Crystal  Space group  Method  net magnetization [μB/atom]
Na4MgNp3N8  R-3m  DFT (r2SCAN)  0.06
Ti4VN5  C2/m  DFT (r2SCAN)  0.00
Na3U3NpN8  R-3m  DFT (r2SCAN)  0.00
Sr2MnNi3As4  P-4m2  DFT (r2SCAN)  0.39